First-principles data

* Bi2MgF12 (space group P-1, triclinic): HSE calculated electronic band gap 4.59 eV